Task: estimate the GGA-PBEsol result for rhombohedral CsIn4I5 in R-3m.
Answer: B_0 16 GPa

Q: What does r²SCAN give for CaLiGa3 in I-4m2 (on the lattice of CaZnGa3)?
A: The B_0 is 56 GPa.

Q: What does GGA-PBEsol give for rhombohedral La4Zn2In in R-3m?
A: The B_0 is 41 GPa.

Q: What does DFT-LDA give for CdHgSe2 in P4/mmm?
A: The B_0 is 82 GPa.

Task: estimate the MACE-MPA-0 (machine-learned potential) result for monoclinic Ba2Pd2TeSeO12 in C2.
Answer: B_0 87 GPa

Task: estimate the PET-OMat-S (machine-learned potential) result for hexagonal W3Se4 in P63/m (lattice parameters set to Nb3Se4 values).
Answer: B_0 50 GPa

Task: estimate the MACE-MPA-0 (machine-learned potential) result for K2LaRuO6 in Fm-3m.
Answer: B_0 98 GPa

Task: estimate the MACE-MPA-0 (machine-learned potential) result for Ir2ZnAl in Pm-3m.
Answer: B_0 231 GPa

Task: estimate the r²SCAN result for hexagonal YRu2Hg3 in P6/mmm (lattice parameters set to YRu2Zn3 values).
Answer: B_0 337 GPa

Q: What does rVV10 give for trigonal TaZrSTe3 in P3m1?
A: The B_0 is 34 GPa.

Q: What does GGA-PBEsol give for BaSrCuAsO in Cm?
A: The B_0 is 56 GPa.

Task: estimate the HSE result for tetragonal Cs2MnF4 in I4/mmm (remark: not the ground state).
Answer: B_0 32 GPa

Task: estimate the r²SCAN result for monoclinic Cd4ZnSeTe4 in Cm.
Answer: B_0 44 GPa

Q: What does PET-OMat-S (machine-learned potential) give for orthorhombic Fe5Zn2Si in Cmmm (remark: not the ground state)?
A: The B_0 is 144 GPa.

Q: What does GGA-PBEsol give for orthorhombic Ag9Li in Pmmm?
A: The B_0 is 102 GPa.

Task: estimate the SevenNet-0+D3(BJ) (machine-learned potential) result for CdZn3O4 in Cm.
Answer: B_0 128 GPa